First-principles data

According to r2SCAN+rVV10, GeS2 [#137] has a single-layer thickness (outermost atoms, center to center) of 2.82 Å, a layer strain upon isolation from the bulk of -0.3 %, an interlayer spacing in the crystal of 5.50 Å and a min. interlayer contact length of 3.64 Å.
At the r2SCAN+rVV10 level, TlCl3 [#12] shows a single-layer thickness (outermost atoms, center to center) of 2.98 Å, a layer strain upon isolation from the bulk of 0.0 %, an interlayer spacing in the crystal of 5.92 Å and a min. interlayer contact length of 3.63 Å.
At the r2SCAN+U+rVV10 level, FeBrCl [#36] shows a single-layer thickness (outermost atoms, center to center) of 2.88 Å, a layer strain upon isolation from the bulk of 0.0 %, an interlayer spacing in the crystal of 6.02 Å and a min. interlayer contact length of 3.80 Å.
At the r2SCAN+rVV10 level, BaNiCu [P21/m] shows a single-layer thickness (outermost atoms, center to center) of 4.83 Å, an interlayer spacing in the crystal of 8.94 Å and a min. interlayer contact length of 5.01 Å.
According to r2SCAN+rVV10, C11H16Cu3N6OS3 [P-1] has a single-layer thickness (outermost atoms, center to center) of 10.80 Å, an interlayer spacing in the crystal of 8.88 Å and a min. interlayer contact length of 2.34 Å.
At the r2SCAN+rVV10 level, CuPd2Te6 [#162] shows a single-layer thickness (outermost atoms, center to center) of 3.02 Å, a layer strain upon isolation from the bulk of -5.2 %, an interlayer spacing in the crystal of 5.14 Å and a min. interlayer contact length of 3.32 Å.
According to r2SCAN+rVV10, AgInP2Se6 [P-31c] has a single-layer thickness (outermost atoms, center to center) of 3.53 Å, a layer strain upon isolation from the bulk of 0.0 %, an interlayer spacing in the crystal of 6.71 Å and a min. interlayer contact length of 3.83 Å.
According to r2SCAN+rVV10, Ta2CTeSe [#156] has a single-layer thickness (outermost atoms, center to center) of 6.03 Å, a layer strain upon isolation from the bulk of 0.0 %, an interlayer spacing in the crystal of 9.38 Å and a min. interlayer contact length of 3.87 Å.
At the r2SCAN+rVV10 level, Nb2PtSe2S4 [#12] shows a single-layer thickness (outermost atoms, center to center) of 3.64 Å, an interlayer spacing in the crystal of 5.96 Å and a min. interlayer contact length of 3.41 Å.
According to r2SCAN+rVV10, ZrNbS4 [#10] has a single-layer thickness (outermost atoms, center to center) of 3.00 Å, a layer strain upon isolation from the bulk of 0.0 %, an interlayer spacing in the crystal of 6.02 Å and a min. interlayer contact length of 3.61 Å.
At the r2SCAN+rVV10 level, LiVP2Se6 [#5] shows a single-layer thickness (outermost atoms, center to center) of 3.31 Å, an interlayer spacing in the crystal of 6.65 Å and a min. interlayer contact length of 3.88 Å.
According to r2SCAN+rVV10, AlSnSe [#166] has a single-layer thickness (outermost atoms, center to center) of 8.48 Å, a layer strain upon isolation from the bulk of 0.0 %, an interlayer spacing in the crystal of 11.72 Å and a min. interlayer contact length of 4.01 Å.
At the r2SCAN+rVV10 level, BaSrIrCu [R3m] shows a single-layer thickness (outermost atoms, center to center) of 3.89 Å, a layer strain upon isolation from the bulk of 0.7 %, an interlayer spacing in the crystal of 8.06 Å and a min. interlayer contact length of 4.78 Å.
At the r2SCAN+rVV10 level, PuHIBr [#160] shows a single-layer thickness (outermost atoms, center to center) of 4.09 Å, an interlayer spacing in the crystal of 7.37 Å and a min. interlayer contact length of 4.02 Å.
According to r2SCAN+rVV10, ScTaS4 [#10] has a single-layer thickness (outermost atoms, center to center) of 2.86 Å, an interlayer spacing in the crystal of 5.78 Å and a min. interlayer contact length of 3.49 Å.
At the r2SCAN+rVV10 level, NaSeBr4 [#2] shows a single-layer thickness (outermost atoms, center to center) of 3.16 Å, an interlayer spacing in the crystal of 6.06 Å and a min. interlayer contact length of 3.64 Å.
At the r2SCAN+rVV10 level, Ca2I3Br [P-3m1] shows a single-layer thickness (outermost atoms, center to center) of 3.64 Å, a layer strain upon isolation from the bulk of 0.0 %, an interlayer spacing in the crystal of 6.91 Å and a min. interlayer contact length of 4.16 Å.
According to r2SCAN+rVV10, PdO2 [#186] has a single-layer thickness (outermost atoms, center to center) of 1.96 Å, a layer strain upon isolation from the bulk of -0.5 %, an interlayer spacing in the crystal of 4.19 Å and a min. interlayer contact length of 2.86 Å.
According to r2SCAN+rVV10, InTeBr [#14] has a single-layer thickness (outermost atoms, center to center) of 4.20 Å, an interlayer spacing in the crystal of 6.53 Å and a min. interlayer contact length of 3.87 Å.
According to r2SCAN+rVV10, Sn2Te2Se [#166] has a single-layer thickness (outermost atoms, center to center) of 6.78 Å, a layer strain upon isolation from the bulk of 0.0 %, an interlayer spacing in the crystal of 9.88 Å and a min. interlayer contact length of 3.87 Å.
According to r2SCAN+rVV10, ordered CaBr0.5Cl1.5 [#166] has a single-layer thickness (outermost atoms, center to center) of 3.29 Å, a layer strain upon isolation from the bulk of -0.7 %, an interlayer spacing in the crystal of 5.83 Å and a min. interlayer contact length of 3.73 Å.
According to r2SCAN+rVV10, TaNb2Te6 [C2/m] has a single-layer thickness (outermost atoms, center to center) of 3.81 Å, a layer strain upon isolation from the bulk of 0.0 %, an interlayer spacing in the crystal of 6.88 Å and a min. interlayer contact length of 3.84 Å.
At the r2SCAN+rVV10 level, LiCrP2Se6 [#5] shows a single-layer thickness (outermost atoms, center to center) of 3.33 Å, a layer strain upon isolation from the bulk of 0.0 %, an interlayer spacing in the crystal of 6.72 Å and a min. interlayer contact length of 3.89 Å.
According to r2SCAN+rVV10, AlSiAsS [#156] has a single-layer thickness (outermost atoms, center to center) of 4.52 Å, a layer strain upon isolation from the bulk of -0.1 %, an interlayer spacing in the crystal of 7.88 Å and a min. interlayer contact length of 3.98 Å.
According to r2SCAN+rVV10, BaCoP [#129] has a single-layer thickness (outermost atoms, center to center) of 5.50 Å, a layer strain upon isolation from the bulk of -0.2 %, an interlayer spacing in the crystal of 9.83 Å and a min. interlayer contact length of 5.06 Å.
According to r2SCAN+rVV10, TiF4 [I4/mmm] has a single-layer thickness (outermost atoms, center to center) of 3.54 Å, a layer strain upon isolation from the bulk of 0.0 %, an interlayer spacing in the crystal of 3.92 Å and a min. interlayer contact length of 2.76 Å.
At the r2SCAN+rVV10 level, AuSn4As3 [#160] shows a single-layer thickness (outermost atoms, center to center) of 13.05 Å, a layer strain upon isolation from the bulk of 0.0 %, an interlayer spacing in the crystal of 16.86 Å and a min. interlayer contact length of 3.80 Å.
According to r2SCAN+rVV10, TaTe2 [#164] has a single-layer thickness (outermost atoms, center to center) of 3.59 Å, a layer strain upon isolation from the bulk of 0.0 %, an interlayer spacing in the crystal of 6.91 Å and a min. interlayer contact length of 3.95 Å.
According to r2SCAN+rVV10, CdAlBr4 [P-1] has a single-layer thickness (outermost atoms, center to center) of 6.20 Å, an interlayer spacing in the crystal of 9.49 Å and a min. interlayer contact length of 3.93 Å.
According to r2SCAN+rVV10, BN [#187] has a single-layer thickness (outermost atoms, center to center) of 0 Å, a layer strain upon isolation from the bulk of 0.0 %, an interlayer spacing in the crystal of 3.25 Å and a min. interlayer contact length of 3.25 Å.
According to r2SCAN+rVV10, Ta3VSe8 [R-3m] has a single-layer thickness (outermost atoms, center to center) of 3.25 Å, a layer strain upon isolation from the bulk of 0.0 %, an interlayer spacing in the crystal of 6.38 Å and a min. interlayer contact length of 3.75 Å.
According to r2SCAN+rVV10, NbS2 [#187] has a single-layer thickness (outermost atoms, center to center) of 3.12 Å, a layer strain upon isolation from the bulk of 0.0 %, an interlayer spacing in the crystal of 6.09 Å and a min. interlayer contact length of 3.51 Å.